Calculated properties

PbAl2S4 (space group Cccm, orthorhombic), temp. 300 K by DFT (r2SCAN) → force from third-order IFCs as % of that from second-order IFCs at classical thermal displacements 16, four-phonon percentage of the total scattering rate of heat-carrying phonons 24, Wigner coherence term as a percentage of total κ_L 16
hexagonal yttrium oxide (space group P-3m1, trigonal), temp. 600 K by DFT (r2SCAN) → force from third-order IFCs as % of that from second-order IFCs at classical thermal displacements 20, four-phonon percentage of the total scattering rate of heat-carrying phonons 22, Wigner coherence term as a percentage of total κ_L 18
hafnium disulfide (HfS2) (space group R-3m, rhombohedral), conduction-band electrons by r2SCAN+SOC (remark: The undoped crystal's own electrons and holes change the coefficient by 10 μV/K or more up to 10¹⁸ per cm³ at 900 K, and the second set's often at heavier doping and lower temperature too. Those values hang on the gap, and on giving electrons and holes the same relaxation time. r2SCAN usually makes a gap too narrow. HSE06 gives these bands a gap of 1.75 eV) → Seebeck coefficient at 300 K and a carrier concentration of 1e+18 cm⁻³ -546 uV/K, Seebeck coefficient at 300 K and a carrier concentration of 1e+19 cm⁻³ -349 uV/K, Seebeck coefficient at 300 K and a carrier concentration of 1e+20 cm⁻³ -165 uV/K, Seebeck coefficient at 300 K and a carrier concentration of 1e+21 cm⁻³ -47 uV/K
NdTeCl (space group P4/nmm), electrons by hybrid DFT (HSE06) → Seebeck coefficient at 900 K and a carrier concentration of 1e+18 cm⁻³ -500 uV/K, Seebeck coefficient at 900 K and a carrier concentration of 1e+19 cm⁻³ -318 uV/K, Seebeck coefficient at 900 K and a carrier concentration of 1e+20 cm⁻³ -140 uV/K
MgB4O7 (space group Cmcm), at 300 K by DFT (r2SCAN) → lattice contribution to the thermal conductivity 36 W m-1 K-1, lattice thermal conductivity κ_pure of isotopically pure material 37 W m-1 K-1, lattice thermal conductivity κ_L for 100 nm grains 17 W m-1 K-1, lattice component of thermal diffusivity 13 mm²/s, C_V per unit volume 2.70 MJ/(m³ K), heat-capacity-weighted anharmonic linewidth (% of frequency) 0.63
monoclinic Nb6C5 by DFT (r2SCAN) → average on-site IFC (Nb) 278 N/m, average on-site IFC (C) 249 N/m
Ba2MgO3 (space group C2/c, monoclinic) by DFT (r2SCAN) → volume per atom 17.7 Å³/atom
BaGaAlTe4 (space group P4/nbm) by r2SCAN and r2SCAN+rVV10 → static dielectric constant 10.2
CaCu2F6 (space group C2/m, monoclinic) by r2SCAN and HSE06 → high-frequency dielectric constant 2.21, ionic dielectric constant 5.30, refractive index (RI) 1.49, Δn 0.097, normal-incidence reflectivity from ε_∞ 0.038, high-frequency polarizability α_∞ 8.31 Å³ per formula unit
NiAsO4 (space group I41md, tetragonal), temp. 600 K by r2SCAN+U → median v_g of heat-carrying phonons along the direction of lowest κ 2.9 km s⁻¹, median τ_ph (heat carriers, lowest-κ direction) 2.4 ps
Y2Rh6BC (space group Fm-3m, cubic) by DFT (r2SCAN) (remark: without LO-TO splitting) → ω_max(Γ) 628 cm-1
NiCu2Zn (space group P4/mmm, tetragonal) by DFT (r2SCAN) → square root of the per-axis mean-square displacement (MSD) of Ni at 298 K 0.075 Å, square root of the per-axis mean-square displacement (MSD) of Cu at 298 K 0.076 Å, square root of the per-axis mean-square displacement (MSD) of Zn at 298 K 0.075 Å
SrLa3O4Se3 (space group Amm2, orthorhombic) by DFT (r2SCAN) (remark: has imaginary modes) → lowest phonon frequency ω_min (imaginary shown as negative) -152 cm-1, highest lattice vibrational frequency 551 cm-1
tungsten digermanide (WGe2) (space group I4/mmm, tetragonal), conduction-band electrons by r2SCAN+SOC (remark: The undoped crystal's own electrons and holes change the coefficient by 10 μV/K or more up to 10²¹ per cm³ at 300 K, up to 10²¹ at 600 K and up to 10²¹ at 900 K, and the second set's often at heavier doping and lower temperature too. Those values hang on the overlap, and on giving electrons and holes the same relaxation time. HSE06 gives these bands no gap) → Seebeck coefficient at 900 K and a carrier concentration of 1e+18 cm⁻³ -18 uV/K, Seebeck coefficient at 900 K and a carrier concentration of 1e+19 cm⁻³ -18 uV/K, Seebeck coefficient at 900 K and a carrier concentration of 1e+20 cm⁻³ -20 uV/K, Seebeck coefficient at 900 K and a carrier concentration of 1e+21 cm⁻³ -35 uV/K
Cu2CdSnTe3S (space group Cm, monoclinic), conduction-band electrons by r2SCAN+SOC (remark: The undoped crystal's own electrons and holes change the coefficient by 10 μV/K or more up to 10¹⁸ per cm³ at 300 K, up to 10¹⁹ at 600 K and up to 10¹⁹ at 900 K, and the second set's often at heavier doping and lower temperature too. Those values hang on the gap, and on giving electrons and holes the same relaxation time. r2SCAN usually makes a gap too narrow. HSE06 gives these bands a gap of 0.62 eV) → Seebeck coefficient at 300 K and a carrier concentration of 1e+18 cm⁻³ -236 uV/K, Seebeck coefficient at 300 K and a carrier concentration of 1e+19 cm⁻³ -148 uV/K, Seebeck coefficient at 300 K and a carrier concentration of 1e+20 cm⁻³ -49 uV/K
ordered Mg2Ge0.5Si0.5 (space group P4/mmm, tetragonal) by r2SCAN+SOC (remark: The undoped crystal's own electrons and holes change the coefficient by 10 μV/K or more up to 10¹⁹ per cm³ at 600 K and up to 10²⁰ at 900 K, and the second set's often at heavier doping and lower temperature too. Those values hang on the gap, and on giving electrons and holes the same relaxation time. r2SCAN usually makes a gap too narrow. HSE06 gives these bands a gap of 0.39 eV) → σ_aa/τ at zero doping and T = 300 K 0.0050 ×10¹⁸ per Ω m s, σ_aa/τ at zero doping and T = 600 K 0.29 ×10¹⁸ per Ω m s, σ_aa/τ at zero doping and T = 900 K 1.6 ×10¹⁸ per Ω m s, undoped electrical conductivity over relaxation time along the c axis at 300 K 0.0065 ×10¹⁸ per Ω m s, undoped electrical conductivity over relaxation time along the c axis at 600 K 0.34 ×10¹⁸ per Ω m s, undoped electrical conductivity over relaxation time along the c axis at 900 K 1.7 ×10¹⁸ per Ω m s